DFT results

compound	symmetry	system	theory	ionization energy [eV]
AgHg2InTe4	P-42m	(001) surface	DFT (r2SCAN)	5.3
MnHfO3	P63cm	(11-20) surface	r²SCAN+U	4.8
tetragonal CsAuGeS₄	P4₂/mnm, #136	(001) surface plane	DFT (r2SCAN)	4.7
Cd3InCr8AsSe3S12	Pm	(010) surface	DFT (r2SCAN)	5.3
tetragonal Na₂Zn₂O₃	P4₁2₁2, #92	(100) surface plane	DFT (r2SCAN)	4.4
BaCdPF	P4/nmm	(102) surface	DFT (r2SCAN)	3.5
rhombohedral MgTiO₂	R3̄m, #166	(101̄4) surface plane	DFT (r2SCAN)	1.6
Bi3SbTe6	P21/m	(10-2) surface	r²SCAN+rVV10	5.1
orthorhombic LaOsO₄	Cmc2₁, #36	(010) surface plane	DFT (r2SCAN)	5.0
MgVSiO4	Imma	(001) surface	r²SCAN+U	3.8
MnSiO4	I41md	(100) surface	DFT (r2SCAN)	7.2
tetragonal K₂MgH₄	I4/mmm, #139	(001) surface plane	DFT (r2SCAN)	3.8
Y4SbO4I	C2/m	(100) surface	DFT (r2SCAN)	4.9
monoclinic AgSbSe	P2₁/c, #14	(011) surface plane	r²SCAN+rVV10	5.1
rhombohedral Ba₃Mn₂As₂Te₂	R3̄m, #166	(101̄7) surface plane	r²SCAN+rVV10	3.8
Be2GaAl5Si2N10	P21	(101) surface	DFT (r2SCAN)	5.7